Simulation summary

- Li2BiNbO6 (R-3), external pressure of 2 GPa: r²SCAN hole eff. mass (directional harmonic avg.) 2.220 m_e
- Zn3InAlO6 (R3m), -1% (0001) biaxial strain: GGA-PBEsol hole eff. mass (directional harmonic avg.) 1.085 m_e, elastic strain energy 2.121 meV atom⁻¹, mean in-plane stress σ_∥ (positive = tensile) -2.779 GPa